First-principles data

1. CoCuY3 (C2/m, No. 12): r2SCAN dNN(Co–Co) 2.19 Å, dNN(Cu–Cu) 2.43 Å, nearest-neighbour bond length d(Y–Co) 2.75 Å
2. Mg4Zr3 (I4/mmm, No. 139): r2SCAN dNN(Mg–Mg) 3.13 Å, nearest-neighbour bond length d(Mg–Zr) 3.16 Å, dNN(Zr–Zr) 3.16 Å
3. HfMn4Ti (R3m, No. 160): r2SCAN dNN(Mn–Mn) 2.46 Å, nearest-neighbour bond length d(Ti–Mn) 2.85 Å, nearest-neighbour bond length d(Hf–Mn) 2.86 Å
4. Ge2Ir3La (P6/mmm, No. 191): r2SCAN nearest-neighbour bond length d(Ir–Ge) 2.51 Å, nearest-neighbour bond length d(La–Ge) 3.28 Å
5. BaGePd (P213, No. 198): r2SCAN nearest-neighbour bond length d(Pd–Ge) 2.45 Å, nearest-neighbour bond length d(Ba–Pd) 3.19 Å
6. CeCs2O7Ta2 (C2/m, No. 12): r2SCAN+U nearest-neighbour bond length d(Ta–O) 1.85 Å, nearest-neighbour bond length d(Ce–O) 2.56 Å, nearest-neighbour bond length d(Cs–O) 2.88 Å
7. AlRh2Zr (Fm-3m, No. 225): r2SCAN nearest-neighbour bond length d(Rh–Al) 2.73 Å, nearest-neighbour bond length d(Rh–Zr) 2.73 Å
8. In2Sb3Sn (Cc, No. 9): r2SCAN+rVV10 nearest-neighbour bond length d(In–Sb) 2.82 Å, nearest-neighbour bond length d(Sn–Sb) 2.86 Å
9. Rh2Si2Sr (Fddd, No. 70): r2SCAN nearest-neighbour bond length d(Rh–Si) 2.33 Å, nearest-neighbour bond length d(Sr–Si) 3.23 Å
10. Bi6GaNb3O18 (P1, No. 1): r2SCAN nearest-neighbour bond length d(Nb–O) 1.82 Å, nearest-neighbour bond length d(Ga–O) 1.88 Å, nearest-neighbour bond length d(Bi–O) 2.14 Å
11. Fe2Rh3 (I4/mmm): r2SCAN nearest-neighbour bond length d(Fe–Rh) 2.53 Å
12. Ga2Ni4Y3 (C2/m, No. 12): r2SCAN nearest-neighbour bond length d(Ni–Ga) 2.40 Å, nearest-neighbour bond length d(Y–Ni) 2.75 Å
13. BaCuGe3Sr (Fmmm, No. 69): r2SCAN nearest-neighbour bond length d(Cu–Ge) 2.39 Å, nearest-neighbour bond length d(Sr–Ge) 3.40 Å, nearest-neighbour bond length d(Ba–Ge) 3.44 Å
14. O6PbRu2 (P-31m, No. 162): r2SCAN nearest-neighbour bond length d(Ru–O) 1.94 Å, nearest-neighbour bond length d(Pb–O) 2.50 Å
15. KMnO9P3 (R3, No. 146): r2SCAN+U nearest-neighbour bond length d(P–O) 1.49 Å, nearest-neighbour bond length d(Mn–O) 2.16 Å, nearest-neighbour bond length d(K–O) 2.80 Å
16. Fe3MnTa4 (P4/mmm, No. 123): r2SCAN nearest-neighbour bond length d(Ta–Fe) 2.64 Å, nearest-neighbour bond length d(Ta–Mn) 2.64 Å
17. AuCuSi (F-43m, No. 216): r2SCAN nearest-neighbour bond length d(Au–Si) 2.49 Å, nearest-neighbour bond length d(Cu–Si) 2.49 Å
18. C18H12ClN5 (P-1, No. 2): r2SCAN+rVV10 nearest-neighbour bond length d(C–H) 1.08 Å, nearest-neighbour bond length d(C–N) 1.32 Å, dNN(C–C) 1.39 Å, nearest-neighbour bond length d(C–Cl) 1.74 Å
19. La2NS (C2/m, No. 12): r2SCAN nearest-neighbour bond length d(La–N) 2.47 Å, nearest-neighbour bond length d(La–S) 2.86 Å
20. AgBr6NpRb (P-31c, No. 163): r2SCAN+rVV10 nearest-neighbour bond length d(Np–Br) 2.77 Å, nearest-neighbour bond length d(Ag–Br) 2.86 Å, nearest-neighbour bond length d(Rb–Br) 3.36 Å
21. infinite-layer SrCuO2 (P4/mmm): r2SCAN nearest-neighbour bond length d(Cu–O) 1.95 Å, nearest-neighbour bond length d(Sr–O) 2.61 Å
22. Zr3Fe8Al (P3m1): r2SCAN dNN(Fe–Fe) 2.45 Å, nearest-neighbour bond length d(Zr–Fe) 2.83 Å, nearest-neighbour bond length d(Fe–Al) 2.84 Å
23. CsLuMnSe3 (Cmcm, No. 63): r2SCAN+rVV10 nearest-neighbour bond length d(Mn–Se) 2.47 Å, nearest-neighbour bond length d(Lu–Se) 2.82 Å, nearest-neighbour bond length d(Cs–Se) 3.60 Å
24. O6TlUV (C2, No. 5): r2SCAN nearest-neighbour bond length d(V–O) 1.70 Å, nearest-neighbour bond length d(U–O) 1.80 Å, nearest-neighbour bond length d(Tl–O) 2.85 Å
25. WMoTe2S2 (P-6m2): r2SCAN+rVV10 nearest-neighbour bond length d(W–S) 2.45 Å, nearest-neighbour bond length d(Mo–Te) 2.69 Å
26. RbAmTe4 (P4/nbm): r2SCAN+rVV10 dNN(Te–Te) 2.79 Å, nearest-neighbour bond length d(Am–Te) 3.27 Å, nearest-neighbour bond length d(Rb–Te) 3.74 Å
27. IrMg2Sr (Cmcm, No. 63): r2SCAN nearest-neighbour bond length d(Mg–Ir) 2.71 Å, nearest-neighbour bond length d(Sr–Ir) 3.15 Å
28. AlIr2Sc (P4/mmm, No. 123): r2SCAN nearest-neighbour bond length d(Ir–Al) 2.63 Å, nearest-neighbour bond length d(Sc–Ir) 2.75 Å
29. F12Ga3K2Tl (R-3m, No. 166): r2SCAN nearest-neighbour bond length d(Ga–F) 1.82 Å, nearest-neighbour bond length d(K–F) 2.61 Å, nearest-neighbour bond length d(Tl–F) 2.76 Å
30. Sc6GeTe2Se3 (C2/m): r2SCAN nearest-neighbour bond length d(Sc–Ge) 2.67 Å, nearest-neighbour bond length d(Sc–Se) 2.70 Å, nearest-neighbour bond length d(Sc–Te) 2.94 Å
31. Mg3NiPd2 (P-3m1, No. 164): r2SCAN nearest-neighbour bond length d(Mg–Pd) 2.65 Å, nearest-neighbour bond length d(Mg–Ni) 2.67 Å
32. BiO9P3 (C2221, No. 20): r2SCAN nearest-neighbour bond length d(P–O) 1.47 Å, nearest-neighbour bond length d(Bi–O) 2.28 Å